{"compound": "Si-Si cleavage step of SiGe etching by aqueous HF (modeled with the SiH₂(OH)-Si(SiH₃)(GeH₃)₂ cluster)", "system": "3 additional explicit H₂O, etchant at 1 mol L⁻¹, associative reaction path", "method": "ωB97M-V/C-PCM//B3LYP-D4", "remark": "this method missed its lab check", "maximum Gibbs energy rise from the reactants or any minimum to a later transition state at 25 °C [kJ mol⁻¹]": 67.9, "lg(k/s⁻¹) per bond from Eyring theory at 25 °C and c(etchant) = 1 mol/L": 0.9}
{"compound": "gas-phase dissociative ionization e⁻ + GaMe3(OMe2) → GaMe2(OMe2)⁺ + CH3 + 2 e⁻", "method": "r²SCAN-D4//ωB97X-D3(BJ)", "remark": "not checked against measurements", "thermodynamic energy threshold E_thr at 0 K [eV]": 8.02}
{"compound": "amorphous oxide of In and Ga in the atomic ratio 1:5", "system": "O atom (of a hydroxyl; neighbours Ga at 1.97 Å (which has 6 O), In at 2.21 Å (5 O), In at 2.63 Å (5 O); H at 0.992 Å; 0.99 Å from the defect) at interstitial H (charge -1; as a hydroxyl; nearest metals Ga at 2.4 Å, Ga at 2.4 Å, In at 2.5 Å, In at 2.6 Å and Ga at 3.0 Å)", "method": "r²SCAN", "remark": "such values missed their lab check; a learned potential made the glass; metals trap two of the electrons, and in HSE06 such forms are almost never as stable as charge +1", "electric quadrupole coupling constant C_Q of the O-17 nucleus [MHz]": -3.97, "electric field gradient asymmetry parameter": 0.48}
{"compound": "dried amorphous SiO₂ substrate with exposed, strained silicon sites and 1.4 × 10¹⁴ free OH groups per cm²", "system": "surface Si atom (bonded to 4 O, and to S of the adsorbate; 1.5 Å below the adsorbate-free surface's top heavy atom) beside intact adsorbed MeSH, θ = 0.69 nm⁻²", "method": "PBEsol ΔSCF on r²SCAN+rVV10 geometries", "remark": "its lab check passed, but had no case like this; one small patch, and a learned potential made the glass; the surface is metastable, as it has a lower form", "Si 2p3/2 BE (vs. E_vac of the adsorbate-free surface, one-point calibration to experiment) [eV]": 109.04, "Si 2p3/2 binding energy shift relative to the substrate peak [eV]": 0.47}
{"compound": "transfer of one H atom from adsorbed cyclo[C(CHCH₂)CHCHCHCH] to the surface, giving cyclo[C(CHCH)CHCHCHCH]*, on the aluminum-terminated (100) facet of RuAl", "method": "optB88-vdW//rev-vdW-DF2", "remark": "the same calculation in rev-vdW-DF2 missed its lab check", "forward barrier E_a,fwd, referenced to the adsorbed reactant [eV]": 1.42}
{"compound": "β-N₄Si₃", "space_group": "P6₃/m, No. 176", "system": "C(N)-C(N) associate, charge -1, spin 1/2, on the N site with 3 Si at a mean 1.73 Å and the N site with 3 Si at a mean 1.73 Å, about C3h symmetry, nucleus: Si with 3 N at 1.74 to 1.76 Å and 1 C at 1.78 Å, 1.78 Å from the atom with the most spin, mean of 6 alike", "method": "DD-PBE0 on HSE06 geometries", "remark": "this charge is never the stable one; the isotropic part lacks core polarization", "²⁹Si Fermi contact term [MHz]": 21.7, "anisotropic ²⁹Si hyperfine constant b (A∥ = a + 2b) [MHz]": -1.61}
{"compound": "homonuclear pair of neutral hydrogen atoms in isolation", "system": "lowest-energy electronic solution found, classical scattering integral over the repulsive part of the pair potential, energy as E_CM", "method": "scalar-relativistic LDA", "remark": "not checked against measurements", "momentum-transfer cross section at 100 eV [Å²]": 0.0543}
{"compound": "gaseous acac", "system": "name: the neutral radical of the acetylacetonato ligand", "method": "binary-encounter-Bethe (BEB) theory on Hartree-Fock orbitals with an ωB97M-V threshold", "remark": "not checked against measurements", "total ionisation cross section σ_ion for 70 eV electrons [Å²]": 12.7, "total ionisation cross section σ_ion for 100 eV electrons [Å²]": 12.8, "total ionisation cross section σ_ion for 200 eV electrons [Å²]": 10.7, "total ionisation cross section σ_ion for 500 eV electrons [Å²]": 6.49, "total ionisation cross section σ_ion for 1000 eV electrons [Å²]": 3.99}